First-principles data

Al₃As₈B₅ in #8, -1% biaxial strain in the (010) plane by LDA → mean density of states in a window of roughly ±0.4 eV centred on EF 0.110 states/eV per atom, elastic strain energy 2.087 meV per atom, average in-plane stress (tensile positive) -2.024 GPa